Simulation summary

crystal  symmetry  method  D_calc [g cm⁻³]  cohesive energy [eV per atom]
BeSiB2N4  I-42m  r2SCAN  3.39  6.21